{"formula": "H* on Mo(110) with 4.6 pre-adsorbed H* per nm²", "case": "periodic surface cell of 1.75 square nanometres", "xc": "rev-vdW-DF2", "adsorbate net charge from Bader charge analysis [e]": -0.45, "adsorbate-induced work function change [eV]": 0.00, "highest harmonic wavenumber of the adsorbate [1/cm]": 1161}
{"formula": "NH3 adsorption on GaN(10-10) bearing Ga–OH and N–H terminations, one per top atom", "case": "associative (non-dissociative) adsorption at 1.01 nm⁻²", "xc": "r2SCAN+rVV10", "Q_Bader(adsorbate), net [e]": 0.03, "change in vacuum level on adsorption [eV]": -0.30}
{"formula": "CH3C(O)CHC(CH2)O on Si-precovered Ru(0001) (15.7 Si/nm²)", "case": "periodic surface cell of 1.59 square nanometres", "xc": "rev-vdW-DF2", "remark": "the search may have missed a lower arrangement of the layer", "adsorbate net charge from Bader charge analysis [e]": -2.80, "adsorbate-induced work function change [eV]": -0.49, "highest harmonic wavenumber of the adsorbate [1/cm]": 3056}
{"formula": "EtNH2 adsorbed on bare Ir(111)", "case": "associative (non-dissociative) adsorption at 0.98 nm⁻²", "xc": "r2SCAN+rVV10", "Q_Bader(adsorbate), net [e]": 0.23, "work function shift upon adsorption [eV]": -1.29}
{"formula": "SiPh(OMe)3 adsorbed on hydroxylated monoclinic HfO2(-111), with 2.3 terminal OH and 2.3 bridging OH per nm²", "case": "associative (non-dissociative) adsorption at 0.76 nm⁻²", "xc": "r2SCAN+rVV10", "Q_Bader(adsorbate), net [e]": 0.09, "change in vacuum level on adsorption [eV]": -0.24}
{"formula": "RhCl(PF3) adsorbed on Rh(211)", "xc": "rev-vdW-DF2", "remark": "some starts fell apart, so it may be short-lived", "adsorbate net charge from Bader charge analysis [e]": -0.31, "work function shift on adsorption at 1 adsorbate per 1.07 nm² [eV]": 0.34, "highest harmonic wavenumber of the adsorbate [1/cm]": 823}
{"formula": "F(ads) on amorphous SiO2, OH coverage 4.1 groups/nm²", "case": "0.69 adsorbates per nm²", "xc": "r2SCAN+rVV10", "remark": "one small patch, and a learned potential made the glass; the surface is metastable, as it has a lower form; a bond of the surface opens", "Q_Bader(adsorbate), net [e]": -0.87, "change in vacuum level on adsorption [eV]": -0.42, "unsigned net spin moment of the adsorbate by Hirshfeld population analysis [μ_B]": 0.00}
{"formula": "CO2 adsorbed on H-terminated Si(110), with one H on each top Si atom", "case": "associative (non-dissociative) adsorption at 0.80 nm⁻²", "xc": "r2SCAN+rVV10", "Q_Bader(adsorbate), net [e]": -0.02, "change in vacuum level on adsorption [eV]": 0.00}
{"formula": "Hf(NMe2)4 adsorbed on bare monoclinic ZrO2(-111)", "case": "associative (non-dissociative) adsorption at 0.75 nm⁻²", "xc": "r2SCAN+rVV10", "Q_Bader(adsorbate), net [e]": 0.10, "change in vacuum level on adsorption [eV]": -0.44}
{"formula": "CH2CHC adsorbed on the Si-terminated C54 TiSi2(111) surface", "xc": "rev-vdW-DF2", "adsorbate net charge from Bader charge analysis [e]": -2.13, "work function shift on adsorption at 1 adsorbate per 1.36 nm² [eV]": -0.28, "highest harmonic wavenumber of the adsorbate [1/cm]": 3029}
{"formula": "CH2CHCHCCHCH on Cu(111)", "xc": "rev-vdW-DF2", "adsorbate net charge from Bader charge analysis [e]": -0.88, "work function shift on adsorption at 1 adsorbate per 0.9 nm² [eV]": -0.79, "highest harmonic wavenumber of the adsorbate [1/cm]": 3109}
{"formula": "SiMe3(NEt2) adsorbed on bare W(110)", "case": "coverage 0.88 per nm², intact", "xc": "r2SCAN+rVV10", "Q_Bader(adsorbate), net [e]": -0.10, "work function shift upon adsorption [eV]": -1.56}
{"formula": "Al(CH3CH(CH2)CH3)3 adsorbed on Al-terminated θ-CuAl2(001) precovered with 1.6 CH3CH(CH2)CH3 per nm²", "case": "periodic surface cell of 1.83 square nanometres", "xc": "rev-vdW-DF2", "remark": "the layer rearranges into a lower form than its reference; an adsorbed state may be short-lived; it may split as it lands", "adsorbate net charge from Bader charge analysis [e]": -0.37, "adsorbate-induced work function change [eV]": -0.15, "highest harmonic wavenumber of the adsorbate [1/cm]": 3011}
{"formula": "NH2 adsorbed on β-Si3N4(0001) with 6.0 F and 6.0 NH per nm²", "case": "coverage 0.67 per nm², intact", "xc": "r2SCAN+rVV10", "Q_Bader(adsorbate), net [e]": 0.03, "change in vacuum level on adsorption [eV]": -0.37, "unsigned net spin moment of the adsorbate by Hirshfeld population analysis [μ_B]": 0.95}
{"formula": "Ti(CH3NCH2)(N(CH3)2)Cl2 adsorbed on N/Ti-terminated TiN(100)", "xc": "rev-vdW-DF2", "adsorbate net charge from Bader charge analysis [e]": -0.93, "work function shift on adsorption at 1 adsorbate per 1.07 nm² [eV]": 0.54, "highest harmonic wavenumber of the adsorbate [1/cm]": 3061}
{"formula": "aniline adsorbed on bare MgO(100)", "case": "associative (non-dissociative) adsorption at 0.71 nm⁻²", "xc": "r2SCAN+rVV10", "Q_Bader(adsorbate), net [e]": -0.04, "change in vacuum level on adsorption [eV]": -0.36}
{"formula": "SiF2 adsorbate on a fluorinated α-Al2O3(0001) slab, 15.3 bridging F atoms/nm²", "case": "associative (non-dissociative) adsorption at 0.73 nm⁻²", "xc": "r2SCAN+rVV10", "Q_Bader(adsorbate), net [e]": 0.02, "change in vacuum level on adsorption [eV]": -0.02}
{"formula": "Co(CO)3(NO) adsorbed on bare NiSi(010), in the setting Pnma, whose b is the shortest axis", "case": "coverage 0.89 per nm², intact", "xc": "r2SCAN+rVV10", "remark": "partly dissociated, with a bond stretched by over 18%; the thin slab distorts; the surface is metastable, as it has a lower form; a bond of the surface opens", "Q_Bader(adsorbate), net [e]": -1.95, "work function shift upon adsorption [eV]": 0.34}
{"formula": "RuCl adsorbed on Al-terminated RuAl(100) precovered with 5.6 C per nm²", "case": "1.07 nm² cell", "xc": "rev-vdW-DF2", "remark": "the surface itself rearranges; the layer rearranges into a higher form than its reference, and a lower one may exist", "adsorbate net charge from Bader charge analysis [e]": -1.40, "adsorbate-induced work function change [eV]": 0.18, "highest harmonic wavenumber of the adsorbate [1/cm]": 290}